First-principles data

Formula & System & Theory & Remark & Result \\
\hline
H-covered Si(100)-p(2×1) with all dimers doubly occupied (one H per dimer Si) & N atom (in FN; bonded to F, and to 2 Si of the surface) of reacted NF3 (split into FN (on Si) and 2 × F (on Si)), adsorbate coverage of 0.85 per nm² & PBEsol ΔSCF on r²SCAN+rVV10 geometries & not checked against measurements; other products may be lower; less sure, as electrons probably drifted into a level that the hole pulls down & N 1s core-level shift with respect to N bound to 3 F atoms in gaseous NF3 -10.34 eV \\
thermal ALD of RuAl on Al-terminated RuAl(100) from Ru(dmbd)(CO)3, then Al(CH3CH(CH2)CH3)3 & doses: 10 Pa for 2 s then 100 Pa for 10 s, with 5 s purges, dmbd: 2,3-dimethylbutadiene & a mean-field microkinetic model on optB88-vdW//rev-vdW-DF2 (worse than guessing on published processes) & this model missed its lab check; growth from the precursor alone may be false; the model has no sink for the precursor's carbon, so any that stays limits growth; unlimited, CVD-like growth from an endless supply of gas, off the film's composition, with solid C favoured; the co-reactant alone keeps depositing its own metal & net GPC (Al, 400 °C) 740000 atoms/nm²; net GPC (Ru, 400 °C) 0.20 atoms/nm² \\
a-Ga-Zn-O (cation ratio Ga:Zn = 1:1) & O atom (bonded to 1 Ga and 3 Zn; 1.96 Å from the defect) at an O vacancy (charge +2; the missing O was bonded to 1 Ga and 3 Zn; nearest metals Ga at 2.1 Å, Zn at 2.2 Å, Zn at 2.2 Å, Zn at 2.2 Å and Ga at 3.0 Å) & r2SCAN & not checked against measurements; a learned potential made the glass; includes a lasting rearrangement of the glass; without the cell's charged background, about 0.2 eV higher per unit of positive charge; with the core hole its sign may differ & initial-state chemical shift of the O 1s binding energy from its mean in the defect-free film 0.06 eV; initial-state O 1s core-level binding energy shift relative to the same atom in the defect-free structure 0.34 eV \\
Si-C cleavage by HF(aq) in SiF3-CH2SiH3 (cluster model for SiC or SiCO) & extra explicit waters: 3, etchant: 1 M, mechanism: associative & ωB97M-V/C-PCM//B3LYP-D4 & this method missed its lab check & ΔG of the reactant complex vs. separated reactants (25 °C) 35.1 kJ mol⁻¹; activation free energy ΔG‡ from the isolated reactants to TS1 at 25 °C (H transfer with formation of the Si-F bond) 48.1 kJ mol⁻¹; relative Gibbs energy of the intermediate adduct (25 °C, separated reactants taken as zero) 29.1 kJ mol⁻¹; Gibbs energy of the second transition state relative to the separated reactants (Si-O forms, Si-C breaks and 2 H transfers, 25 °C) 147.7 kJ/mol; free energy of the product complex with respect to the isolated reactants at 25 °C -52.4 kJ mol⁻¹ \\
gaseous COBr & name: bromooxocarbon & ωB97M-V//ωB97X-D3(BJ) & - & Br 4p character of the excess-electron orbital in the fragmented anion 96 %; ⟨r²⟩^(1/2) of the extra electron's orbital in the dissociated anion 1.4 angstrom \\
clean Co(0001) & surface Co atom (bonded to H and 9 Co, and to P of the adsorbate; 0.1 Å above the adsorbate-free surface's top heavy atom; one of 2 alike) beside reacted PH3 (split into PH2 (on Co) and H (on Co)), adsorbate coverage of 1.19 per nm² & RPBE ΔSCF on r²SCAN+rVV10 geometries & its lab check passed, but had no case like this; other products may be lower; about the mean of a spin-split line & Co 2p3/2 core-level shift with respect to the substrate line -0.03 eV \\
perovskite SrTiO3 with 5 Ti replaced by Hf in a supercell of 8 formula units & one SQS realization, zero-stress geometry, s.g. P1, a ≤ b ≤ c in pseudocubic notation & r²SCAN+rVV10 & not checked against measurements & length of lattice vector a 4.008 angstrom; cell parameter along the b axis 4.015 angstrom; cell length c 4.018 angstrom; cell volume per formula unit 64.65 Å³; average cation–anion–cation bond angle between linked octahedra 162.7 degrees; largest absolute difference between a cell angle and 90° 0.1 degrees \\
cleavage of hydrogen from surface-bound NH2, with NH and H both staying adsorbed, on C54-TiSi2(111) terminated by silicon & - & rev-vdW-DF2 & this method missed its lab check & activation barrier relative to the adsorbed reactant 1.13 eV \\
the gas-phase ion-pair formation e⁻ + SnF4(SMe2) → SnF3(SMe2)⁺ + F⁻ + e⁻ & - & B2GP-PLYP-D3(BJ)//ωB97X-D3(BJ) & not checked against measurements & thermodynamic energy threshold E_thr at 0 K 8.68 eV \\
monoclinic HfO2(001) film with Ti3AlC(001) top and bottom electrodes & Ti atom (bonded to 1 C at 2.13 Å, 1 O at 2.41 Å and 4 Al at 2.76 to 3.10 Å; bonded to the added O; in the electrode's outer plane) at interstitial O (2.1 Å into the monoclinic HfO2(001) from the electrode's outer plane) in a stack & PBEsol ΔSCF on r²SCAN geometries & atoms' shifts narrowly missed their lab check; one small model of the interface; includes a wider rearrangement of the stack; the stack's own moments are left out & Ti 2p BE shift vs. the same atom without the defect 0.02 eV; contribution of initial-state effects to the titanium 2p XPS shift compared with the same atom without the defect 0.05 eV; final-state contribution to the Ti 2p core-level shift relative to the same atom without the defect -0.03 eV \\
monoclinic (P21/c) HfO2 with Ce on 12.5% of the cation sites & stress-free, one quasi-random Hf28Ce4O64 cell & HSE06 & - & mean static dielectric constant at fixed strain 18.7; smallest principal component of the clamped static dielectric tensor 16.2; median principal value of the static relative permittivity tensor, constant strain 19.1; greatest principal value of the static relative permittivity tensor at zero strain change 20.9 \\
gas-phase reaction ZnMe(OEt) → ZnMe(OH) + C2H4 & - & ωB97M(2)//PBE0-D3(BJ) & not checked against measurements & molar enthalpy of reaction, Δ_rH_m, at 298 K 49.7 kJ mol⁻¹ \\
β-Si3N4(0001) with 6.0 NH2 and 6.0 NH per nm² & C atom (in C4H12NSi; bonded to 3 H and Si; one of 2 alike) of the adsorbed product of the step N-H* + SiMe2(NMe2)2 → N-SiMe2(NMe2)* + HNMe2, coverage 0.67 per nm² & r²SCAN ΔSCF on r²SCAN+rVV10 geometries & not checked against measurements; the product may have lower forms & C 1s binding energy shift relative to C bonded to 3 H and one Si in gas-phase SiMe2(NMe2)2 -1.28 eV; ΔBE_initial(C 1s) vs. C bonded to 3 H and Si in SiMe2(NMe2)2(g) -0.30 eV; screening contribution to ΔBE(C 1s) relative to C bonded to 3 H and Si in gaseous (CH3)2Si[N(CH3)2]2 -0.98 eV \\
O-deficient, Gd-doped monoclinic Hf0.5Zr0.5O2 (P21/c), 18.8% of cation sites holding Gd and 4.69% of O sites empty for charge neutrality & zero stress, one Hf13Zr13Gd6O61 special quasirandom structure (SQS) & r2SCAN & - & mean static dielectric constant at fixed strain 18.4; smallest principal component of the clamped static dielectric tensor 16.2; median principal value of the static relative permittivity tensor, constant strain 19.0; greatest principal value of the static relative permittivity tensor at zero strain change 20.0 \\
non-crystalline TiO2 with 4.1 surface OH groups per square nanometer & reaction O-H* + Ru(C6H6)(chd) → O-Ru(C6H6)(chd·H)* (Ru(C6H6)(chd) = (benzene)(1,3-cyclohexadiene)ruthenium), in-plane cell area 1.46 nm², pressure of the gas 10 Pa & transition-state theory on rev-vdW-DF2//r²SCAN+rVV10 & this method missed its lab check on sticking probabilities; a lower path may exist; one patch of a glass that a learned potential made & Arrhenius activation energy of the reaction from the adsorbed state at 250 °C 0.38 eV; log10[k(250 °C)/s⁻¹] for the adsorbed precursor state reacting 8.2; base-10 logarithm of the reverse rate coefficient in s⁻¹ at 250 °C 7.3; log10 of the forward rate per site in s⁻¹ at 250 °C, ignoring the reverse reaction 2.6 \\
clean W(110) & reaction HfCp(NMe2)3 → C11H22HfN3* + H* (by C-H scission; HfCp(NMe2)3 = (cyclopentadienyl)tris(dimethylamido)hafnium) at a full inhibitor layer of thiophene (bound by thiophene → C4H4S*; 2.7 per nm²), surface cell area 1.48 nm² & rev-vdW-DF2//r²SCAN+rVV10 & not checked against measurements & transition-state level, with the zero of energy at the separated reactants 0.28 eV; E_TS − E_IS, with the adsorbed state as initial state (IS) 1.14 eV; ΔE‡ shift of the TS level by the inhibitor (inhibited − uninhibited, best site on each) 2.95 eV \\
wurtzite AlN doped with 8.33% La on the cation sites & film orientation (0001), +3% biaxial strain, Al44La4N48 simulation cell, one quasi-random structure & r²SCAN+rVV10 & not checked against measurements & basal-plane static dielectric constant at fixed strain 10.11; static dielectric tensor component ε_33 at fixed strain 12.12 \\
Mo((CH3)3CN)2(N(CH3)2)2 adsorbed on Mo(110) precovered with 9.1 O per nm² & supercell area of 1.75 nm² & rev-vdW-DF2 & the layer rearranges into a higher form than its reference, and a lower one may exist & nearest-neighbor distance from adsorbate Mo to surface Mo 2.67 angstrom; shortest interfacial N–Mo bond, adsorbate N to surface Mo 1.98 angstrom; shortest interfacial C–Mo bond, adsorbate C to surface Mo 2.62 angstrom; longest C–C bond in the adsorbed species 1.55 angstrom; longest Mo-N bond length in the adsorbate 2.18 angstrom; longest C-N bond length in the adsorbate 1.51 angstrom \\
otherwise clean InP(001)-2×4 with mixed dimers & reaction AsH2C(CH3)3(g) + CH3* → AsHC(CH3)3* + CH4(g) (exchange with a surface group; the molecule's H atom bonds to the surface group's C atom, and the rest of the molecule stays on the surface) at a surface In atom, a neighbouring P bears H, 2.77 nm² cell & r²SCAN+rVV10 & - & Bader charge of reacting In (TS) 0.59 e; Bader charge of reacting C (TS) -0.37 e; Bader charge of reacting As (TS) 0.28 e; Bader charge of reacting H (TS) 0.12 e \\
LaF3(0001) & reaction La(CH3COO)* + 2 F* → La vacancy + LaF2(CH3COO)(g) at a top La atom (originally bonded to 9 F), 1.33 nm² cell & ωB97M-V//r²SCAN+rVV10 & not checked against measurements & energy cost of releasing the etch product from the surface into the gas phase 6.36 eV \\
gaseous ZrH2⁻ & doublet, anion of: zirconium dihydride & ωB97X-D3(BJ) & - & distance between the central Zr atom and a coordinating H atom 1.935 angstrom; θ(H–Zr–H) 133 degrees \\
surface reaction PF(ads) → F(ads) + P(ads) on Rh(211) & - & harmonic transition-state theory on r²SCAN+rVV10//rev-vdW-DF2 & the same calculation in rev-vdW-DF2 missed its lab check on barriers; the slab's lower magnetic state isn't used & lg(k_fwd/s⁻¹) at 200 °C 2.7; lg(k_fwd/s⁻¹) at 300 °C 4.5; lg(k_fwd/s⁻¹) at 400 °C 5.8; log10 of the backward rate constant in site⁻¹ s⁻¹ at 300 °C and unit coverages 4.0 \\
organosilicate glass (SiCOH) with one methyl group to three Si (modelled as Si30C10O55H30) & one CH4 molecule, at one cell's lowest site, centred 2.52 Å from the nearest atom of the undisturbed glass, closest contact H to H 2.38 Å & rev-vdW-DF2 on r²SCAN+rVV10 geometries & not checked against measurements; the glass is a bond-switching model & dissolution energy (referenced to the free gas, negative if favorable) -0.27 eV \\
gas-phase reaction ZrCp2Cl2 → ZrCpCl2 + Cp & - & a collision-limit estimate on ωB97M(2)//PBE0-D3(BJ) & not checked against measurements & upper-limit estimate of log10(k_∞ / s⁻¹) at T = 200 °C -21.2; upper-limit estimate of log10(k_∞ / s⁻¹) at T = 300 °C -13.8; upper-limit estimate of log10(k_∞ / s⁻¹) at T = 400 °C -8.7 \\